Si(CH3)(N(CH3)2) adsorbed on W(110) was studied in rev-vdW-DF2, where its shortest bond from adsorbate Si to surface W equals 2.54 Å, its shortest bond from adsorbate N to surface W equals 2.25 Å, its C-Si bond length within the adsorbate equals 1.89 Å, its Si-N bond length within the adsorbate equals 1.90 Å and its N-C bond length within the adsorbate equals 1.48 Å.